{"compound": "TaNbCoSi2", "space_group": "Imm2, orthorhombic", "method": "PET-OMat-S (machine-learned potential)", "volume [Å³/atom]": 14.2}
{"compound": "V5MnSi2", "space_group": "P-4m2, tetragonal", "method": "PET-OMat-S (machine-learned potential)", "volume [Å³/atom]": 12.6}
{"compound": "TiCu2Al", "space_group": "P4mm, tetragonal", "system": "neutral Ti-site vacancy (VTi) (site 3 of 3), supercell size: 48 atoms", "method": "PBEsol", "density of states within about 0.4 eV of the Fermi level [states/eV per atom]": 0.567}
{"compound": "K2H2FeOF5", "space_group": "C2/c, monoclinic", "system": "Ca substituting for K (CaK), sublattice concentration 1/8", "method": "HSE12", "theoretical widest gap near the Fermi level [eV]": 4.413, "theoretical gap between filled and empty levels [eV]": 0.061, "net spin moment of the cell [μB]": 19, "largest spin moment on one atom [μB]": 4.295}
{"compound": "body-centered cubic gold", "system": "Y at a substitutional site (YAu), sublattice concentration 1/32", "method": "r2SCAN", "lattice constant a [Å]": 3.295, "mean distance from the doped site to its 8 nearest neighbours [Å]": 2.931, "change in volume per atom [%]": 1.566}
{"compound": "YbMn2Ge2(100) surface", "space_group": "I4/mmm, tetragonal", "system": "film thickness 5.8 Å", "method": "HISS", "remark": "doubtful: it includes the strain energy of another functional's geometry", "surface energy [J/m2]": 1.26}
{"compound": "MnPdTe4", "space_group": "P2/m, monoclinic", "method": "WC", "net moment [μB/atom]": 0.45}
{"compound": "Ba3Au2In7", "space_group": "C2/m", "system": "neutral B interstitial, 36-atom cell", "method": "HSE06", "density of states within about 0.4 eV of the Fermi level [states/eV per atom]": 0.376}